PtNi<sub>6</sub>AgAl<sub>8</sub> [Cmmm, orthorhombic] by optB88-vdW (remark: doubtful: it includes the strain energy of another functional's geometry) -> ΔH<sub>f</sub> -0.61 eV/atom
Ge<sub>6</sub>SSe<sub>4</sub>Te [P3m1, trigonal] by hybrid DFT (HSE06) (remark: doubtful: it includes the strain energy of another functional's geometry) -> ΔH<sub>f</sub> -0.14 eV/atom